First-principles data

According to r2SCAN, Nb2IrZn in Pmmm has a magnitude of e²qQ/h at the Ir site of 261 MHz and a frequency of the uppermost Ir NQR line of 145 MHz. According to r2SCAN, Ba2Ag4AuGa3 in P-4m2 has a magnitude of e²qQ/h at the Au site of 211 MHz and a frequency of the uppermost Au NQR line of 106 MHz. According to r2SCAN, CaAuGe2 in Cmcm has a magnitude of e²qQ/h at the Au site of 176 MHz and a frequency of the uppermost Au NQR line of 88.2 MHz. At the r2SCAN level, Hf3IrCu2Al3 in P-62m shows a magnitude of e²qQ/h at the Ir site of 279 MHz and a frequency of the uppermost Ir NQR line of 139 MHz. According to r2SCAN, CaLaC in C2/m has a magnitude of e²qQ/h at the La site of 60.3 MHz, a frequency of the uppermost La NQR line of 12.8 MHz, an electric field gradient (EFG) Vzz at carbon nuclei of -4.34 ×10²¹ V/m² and a η of the EFG at C of 0.00. According to r2SCAN, Mo2CoIr in Pmm2 has a magnitude of e²qQ/h at the Ir site of 96.7 MHz and a frequency of the uppermost Ir NQR line of 51.8 MHz. At the r2SCAN level, Sr2Rh3IrGa4 in P-4m2 shows a magnitude of e²qQ/h at the Ir site of 502 MHz and a frequency of the uppermost Ir NQR line of 251 MHz. At the r2SCAN level, CaAu2Zn10 in Fmmm shows a magnitude of e²qQ/h at the Au site of 184 MHz and a frequency of the uppermost Au NQR line of 92.2 MHz. According to r2SCAN, V2CuAu in P4mm has a magnitude of e²qQ/h at the Au site of 187 MHz and a frequency of the uppermost Au NQR line of 93.5 MHz. According to r2SCAN, Ir2TaIn in P4/mmm has a magnitude of e²qQ/h at the Ta site of 185 MHz and a frequency of the uppermost Ta NQR line of 39.7 MHz. At the r2SCAN level, La2Ir4AuGe3 in P-4m2 shows a magnitude of e²qQ/h at the Au site of 40.0 MHz and a frequency of the uppermost Au NQR line of 20.0 MHz. According to r2SCAN, BaHg(SeO3)2 in R-3 has a magnitude of e²qQ/h at the Hg site of 40.7 MHz and a frequency of the uppermost Hg NQR line of 20.4 MHz. According to r2SCAN, Ca2Au6Zn3 in R-3c has a magnitude of e²qQ/h at the Au site of 221 MHz and a frequency of the uppermost Au NQR line of 119 MHz. At the r2SCAN level, LaIrGeP in P4/nmm shows a magnitude of e²qQ/h at the Ir site of 50.0 MHz and a frequency of the uppermost Ir NQR line of 25.0 MHz. According to r2SCAN, Ba2AuZn4Ga3 in P-4m2 has a magnitude of e²qQ/h at the Au site of 361 MHz and a frequency of the uppermost Au NQR line of 180 MHz. At the r2SCAN level, LaIrGeO in P4/nmm shows a magnitude of e²qQ/h at the Ir site of 336 MHz and a frequency of the uppermost Ir NQR line of 168 MHz. According to r2SCAN, NiIrSi2 in Pmc2_1 has a magnitude of e²qQ/h at the Ir site of 362 MHz and a frequency of the uppermost Ir NQR line of 183 MHz. At the r2SCAN level, Y4ZnAl in P4/mmm shows a magnitude of e²qQ/h at the Al site of 4.55 MHz and a frequency of the uppermost Al NQR line of 1.37 MHz. According to r2SCAN, Pd3Au3Zn2 in P-62m has a magnitude of e²qQ/h at the Au site of 90.2 MHz and a frequency of the uppermost Au NQR line of 45.1 MHz. At the r2SCAN level, SrAuGa6 in P4/mmm shows a magnitude of e²qQ/h at the Au site of 111 MHz and a frequency of the uppermost Au NQR line of 55.6 MHz. According to r2SCAN, CaAu2Zn2In in P-3m1 has a magnitude of e²qQ/h at the Au site of 251 MHz and a frequency of the uppermost Au NQR line of 126 MHz. At the r2SCAN level, La2Ir3Al in R-3m shows a magnitude of e²qQ/h at the Ir site of 642 MHz and a frequency of the uppermost Ir NQR line of 337 MHz. At the r2SCAN level, PdAg4Au2 in Cmmm shows a magnitude of e²qQ/h at the Au site of 210 MHz and a frequency of the uppermost Au NQR line of 106 MHz. According to r2SCAN, Mg3IrAl3Ge2 in P-62m has a magnitude of e²qQ/h at the Ir site of 185 MHz and a frequency of the uppermost Ir NQR line of 92.3 MHz.